Simulation summary

* CoNiF4 (space group Cmmm), Fe substituting for Co, 1 in 4: PBE substitution energy -0.68 eV
* trigonal Al2GaAs3 (space group P3m1), indium dopant on a gallium site (site 2 of 2), 1 in 8: PET-OMat-S (machine-learned potential) substitution energy 0.36 eV
* Sb4S3Se3 (space group Pmc21), Te substituting for Se (5-fold site), 1 in 12: MACE-MPA-0+D3(BJ) (machine-learned potential) substitution energy 0.46 eV
* monoclinic SrBa3Si8 (space group C2/m), indium dopant on a silicon site (site 3 of 4), 1 in 24: PBEsol substitution energy 0.31 eV
* NbW2MoSe8 (space group P3m1), In substituting for W (site 2 of 2), 1 in 8: PET-MAD-S 1.6 (machine-learned potential) (remark: doubtful: it includes the strain energy of another functional's geometry) substitution energy 2.95 eV
* trigonal YScN2 (space group P3m1), cadmium dopant on a scandium site (site 2 of 3), 1 in 9: r²SCAN (remark: doubtful: it includes the strain energy of another functional's geometry) substitution energy 6.18 eV
* tetragonal Ru2GeSi (space group P4/mmm), copper dopant on a germanium site, 1 in 8: PBEsol substitution energy 0.54 eV
* rhombohedral V3Al3N8 (space group R3), tin dopant on an aluminum site, 1 in 6: PBEsol substitution energy 3.03 eV
* monoclinic SnZrSe4 (space group P2/m), bismuth dopant on a selenium site (next to 2 Sn and 1 Zr), 1 in 16: MACE-MPA-0 (machine-learned potential) (remark: doubtful: it includes the strain energy of another functional's geometry) substitution energy 1.01 eV
* hexagonal VWS2Se2 (space group P-6m2), antimony dopant on a selenium site, 1 in 8: PBE (remark: doubtful: it includes the strain energy of another functional's geometry) substitution energy 1.66 eV
* tetragonal Co9S8 (space group I4/mmm), gallium dopant on a cobalt site (6-fold site), 1 in 18: LDA (remark: doubtful: it includes the strain energy of another functional's geometry) substitution energy 2.07 eV
* CSi3 (space group P3m1), As substituting for Si (next to 1 C), 1 in 27: SevenNet-0 (machine-learned potential) substitution energy 0.21 eV
* wurtzite AlN (space group P63mc), Si substituting for N, 1 in 18: PBEsol (remark: doubtful: it includes the strain energy of another functional's geometry) substitution energy 8.34 eV
* Pb2TeS (space group P4/mmm), Sb substituting for Te, 1 in 8: PBE (remark: doubtful: it includes the strain energy of another functional's geometry) substitution energy 1.21 eV
* Ga5Al2PAs6 (space group Cm), Te substituting for As (site 5 of 6), 1 in 18: PBE+D4 (remark: doubtful: it includes the strain energy of another functional's geometry) substitution energy 0.99 eV
* HfTiO4 (space group Pmma), Pd substituting for Ti, 1 in 4: r²SCAN substitution energy 9.56 eV
* trigonal Sc2Ge2Te5 (space group P-3m1), iodine dopant on a tellurium site (next to 3 Sc), 1 in 20: PET-OMat-S (machine-learned potential) (remark: doubtful: it includes the strain energy of another functional's geometry) substitution energy -0.26 eV
* monoclinic NiCoFe2B4 (space group Pm), manganese dopant on an iron site (site 1 of 2), 1 in 8: r²SCAN (remark: doubtful: it includes the strain energy of another functional's geometry) substitution energy -0.45 eV
* orthorhombic SnZrS4 (space group Imma), phosphorus dopant on a sulfur site (next to 1 Sn and 2 Zr), 1 in 16: PBE substitution energy 2.07 eV
* monoclinic NbYO4 (space group P2/c), hydrogen dopant on an oxygen site (4-fold site), 1 in 16: MACE-MPA-0 (machine-learned potential) substitution energy 4.35 eV
* InAlN2 (space group P3m1), Sn substituting for Al, under +1.6% of biaxial strain in the (0001) plane (on the ordered crystal's own axes), 1 in 9: PBEsol substitution energy 3.13 eV
* trigonal Ga3P2As (space group P3m1), silicon dopant on a phosphorus site (site 2 of 2), 1 in 8: PBEsol substitution energy 1.57 eV
* orthorhombic CsHClF (space group Ima2), oxygen dopant on a chlorine site, 1 in 8: PBEsol substitution energy 2.11 eV
* trigonal PtSn2Se6 (space group P-3m1), aluminum dopant on a tin site, 1 in 8: PET-OMat-S+D3(BJ) (machine-learned potential) substitution energy -0.77 eV